Calculated properties

| Formula | Space group | Theory | Strong optical absorption onset E_onset at 10 μm⁻¹ [eV] | Power reflection coefficient at 589 nm [%] | Real part of the complex refractive index at 589 nm | Imaginary part of the refractive index at 589 nm | Real part of the complex refractive index at 193 nm | Imaginary part of the refractive index at 193 nm |
|---|---|---|---|---|---|---|---|---|
| Zn₃Mg₂S₄Te | R3m | TASK | 4.743 | 13.39 | 2.154 | 0.003 | 2.929 | 1.137 |